Calculations on Pd1 V2 (P4/nmm, No. 129) with r2SCAN yield a d ln μ/d ln V of the magnetic moment μ of 7.76 and a K of 166 GPa.

With r2SCAN, we obtain for Al4 Ca2 Ge2 Ni1 (I4/mmm, No. 139) an abs. cross section per particle volume (small sphere in water, 400–700 nm) of 8.0 μm²/μm³ and an abs. cross section per particle volume (small sphere in water, 700–1350 nm) of 3.7 μm²/μm³.

Calculations on Hf3 Mn1 Rh2 (P4/mmm, No. 123) with r2SCAN yield an average net Bader charge per Hf atom of 1.45 e, an average net Bader charge per Mn atom of -1.14 e and an average net Bader charge per Rh atom of -1.61 e.

Calculations on C12H14N2O3 (P-1) with r²SCAN+rVV10 yield a heat of formation of -0.14 eV atom⁻¹.

Calculations on Cs2TlCl3 (R-3c) with r²SCAN+rVV10 yield a mh (∥ ab) of 0.93 mₑ and a mh* (∥ c) of 0.64 mₑ.

With r2SCAN, we obtain for In5 Pt1 (I4/mcm, No. 140) a real part of the relative permittivity at 633 nm of -21 and an absorptive part ε2 of the complex permittivity for 633 nm light of 41.

Calculations on F11 Na1 Ti1 Zr2 (C2/m, No. 12) with r²SCAN+U yield an elastic modulus c44 of 24.3 GPa, an elastic modulus c55 of 53.8 GPa, an elastic modulus c66 of 10.6 GPa, an elastic modulus c15 of 29.4 GPa, an elastic modulus c25 of -20.1 GPa and an elastic modulus c35 of -48.0 GPa.

With r2SCAN, we obtain for Cu8ZnIn3 (R3m) an EFG Vzz (Zn) of -0.53 ×10²¹ V/m², an asymmetry parameter η of the Zn EFG tensor of 0.00, a Zn quadrupolar coupling constant CQ (absolute value) of 1.56 MHz and a Zn NQR frequency ν_NQR (highest line) of 0.468 MHz.

Calculations on La2 Sb4 Sc1 Zr1 (P2/m, No. 10) with r²SCAN+rVV10 yield an EFG Vzz (Sc) of 0.56 ×10²¹ V/m², an asymmetry parameter η of the Sc EFG tensor of 0.83, a Sc quadrupolar coupling constant CQ (absolute value) of 2.99 MHz, a Sc NQR frequency ν_NQR (highest line) of 0.594 MHz, an EFG Vzz (Zr) of 1.39 ×10²¹ V/m² and an asymmetry parameter η of the Zr EFG tensor of 0.49.

With r2SCAN, we obtain for Cu2 La1 Ni1 (P-1, No. 2) a per-atom electron population of the occupied Cu(3d) states of 9.7 and a normalized first moment of the occupied Cu 3d projected density of states about EF of -3.07 eV.

With r²SCAN+U, we obtain for Ba2 Fe1 Gd1 O6 (Fm-3m, No. 225) a per-atom electron population of the occupied Fe(3d) states of 5.6, a DOS-weighted average of E − E_VBM over occupied Fe 3d states of -5.41 eV, a per-atom electron population of the occupied O(2p) states of 5.0 and a DOS-weighted average of E − E_VBM over occupied O 2p states of -1.85 eV.

With r²SCAN+U+rVV10, we obtain for Cl6 Sr2 V1 (P21/c, No. 14) an average electron effective mass of 11.00 mₑ.

Calculations on PdSiSe (Pca21) with r2SCAN yield a Pugh's ratio B/G of 1.89, a longitudinal sound velocity of 5.45 km s⁻¹, a S-wave velocity VS of 3.04 km s⁻¹, a mean acoustic wave velocity of 3.38 km s⁻¹, a Debye temperature θD of 385 K and a minimum lattice contribution to the thermal conductivity of 0.94 W/mK.

Calculations on Y2Pd3 (Immm) with r2SCAN yield a CIE L* of 72, a CIELAB a* of -1, a CIE 1976 b* coordinate of 2 and a chroma in the CIE L*a*b* colour space of 2.

Calculations on Ca2 Ir1 Zn1 (Amm2, No. 38) with r2SCAN yield a CIE L* of 77, a CIELAB a* of -1, a CIE 1976 b* coordinate of 4 and a chroma in the CIE L*a*b* colour space of 4.

With r2SCAN, we obtain for Re1 Si1 Ta1 (Ima2, No. 46) a CIE L* of 79, a CIELAB a* of -2, a CIE 1976 b* coordinate of 2 and a chroma in the CIE L*a*b* colour space of 3.

Calculations on Ag1 Mn1 O2 (C2/m, No. 12) with r²SCAN+U yield a Pugh's ratio B/G of 3.38, a longitudinal sound velocity of 5.14 km s⁻¹, a S-wave velocity VS of 2.37 km s⁻¹, a mean acoustic wave velocity of 2.67 km s⁻¹, a Debye temperature θD of 341 K and a minimum lattice contribution to the thermal conductivity of 1.0 W/mK.

Calculations on Ga4 Ni1 Rh3 Sr2 (P-4m2, No. 115) with r2SCAN yield an elastic modulus c11 of 142 GPa, an elastic modulus c12 of 69.1 GPa, an elastic modulus c13 of 89.8 GPa, an elastic modulus c33 of 138 GPa, an elastic modulus c44 of 37.1 GPa and an elastic modulus c66 of 31.0 GPa.

With r2SCAN, we obtain for Co1 In1 Ni1 Ti1 (F-43m, No. 216) an abs. cross section per particle volume (small sphere in water, 400–700 nm) of 9.9 μm²/μm³ and an abs. cross section per particle volume (small sphere in water, 700–1350 nm) of 3.0 μm²/μm³.

Calculations on Co6 P4 Zn1 (P-6m2, No. 187) with r2SCAN yield a G-modulus of 82.3 GPa, an elastic modulus of 219 GPa, a Poisson's ratio σ of 0.33, a ρ_calc of 7.41 g cm⁻³, a K of 219 GPa and a universal elastic anisotropy index of 0.26.

With r²SCAN shifted to the HSE06 gap, we obtain for K2Pb3F8 (C2/m) a static index of refraction (electronic only) of 1.59, an ε_inf of 2.53, a n(589 nm) of 1.62, an optical anisotropy Δn in the long-wavelength limit of 0.042, a Δn(589 nm) of 0.046 and a reciprocal dispersive power of 33.

Calculations on B1 Na1 O3 Ra1 (C2/m, No. 12) with r2SCAN yield an atomic volume of 14.2 Å³ per atom.

With r²SCAN+U, we obtain for heterogenite-3R (CoO2H) a per-atom electron population of the occupied Co(3d) states of 7.2, a DOS-weighted average of E − E_VBM over occupied Co 3d states of -2.08 eV, a per-atom electron population of the occupied O(2p) states of 5.0, a DOS-weighted average of E − E_VBM over occupied O 2p states of -3.82 eV, a per-atom electron population of the occupied H(1s) states of 0.3 and a DOS-weighted average of E − E_VBM over occupied H 1s states of -7.19 eV.

Calculations on Mg5 Zn4 (C2/m, No. 12) with r2SCAN yield a per-atom electron population of the occupied Zn(3d) states of 10 and a normalized first moment of the occupied Zn 3d projected density of states about EF of -7.63 eV.

With r2SCAN, we obtain for Ge5 Rh9 Y4 (R-3m, No. 166) a G-modulus of 79.3 GPa, an elastic modulus of 205 GPa, a Poisson's ratio σ of 0.29, a ρ_calc of 8.93 g cm⁻³, a K of 165 GPa and a universal elastic anisotropy index of 0.22.

With r²SCAN shifted to the HSE06 gap, we obtain for Rb3H6TeO6Cl3 (R-3c) a static index of refraction (electronic only) of 1.58, an ε_inf of 2.49, a n(589 nm) of 1.59, an optical anisotropy Δn in the long-wavelength limit of 0.024, a Δn(589 nm) of 0.025 and a reciprocal dispersive power of 52.

With r²SCAN+U, we obtain for KNi(SO4)2 (P-3) an average electron effective mass of 6.80 mₑ.

Calculations on C1 Cu1 Mn1 Sc2 (P4/mmm, No. 123) with r2SCAN yield a Sc 3d partial density of states at the Fermi level per eV per Sc atom of 0.47, a Mn 3d partial density of states at the Fermi level per eV per Mn atom of 0.24, a Cu 3d partial density of states at the Fermi level per eV per Cu atom of 0.10 and a C 2p partial density of states at the Fermi level per eV per C atom of 0.051.

Calculations on Cu4 Sr3 (Cmcm, No. 63) with r2SCAN yield a mean Sr Bader volume of 22.0 Å^3 and a mean Cu Bader volume of 25.8 Å^3.

Calculations on Y4Cu3In (R-3m) with r2SCAN yield a hyperbolic bandwidth of 0.00 eV and an average interband ε₂ between 800 and 2500 nm of 27.

Calculations on La2Rh2Cu (Immm) with r2SCAN yield a per-atom electron population of the occupied Cu(3d) states of 9.7 and a normalized first moment of the occupied Cu 3d projected density of states about EF of -2.92 eV.

Calculations on Y2Al (Pnma) with r2SCAN yield a CIE L* of 78, a CIELAB a* of -1, a CIE 1976 b* coordinate of 5 and a chroma in the CIE L*a*b* colour space of 5.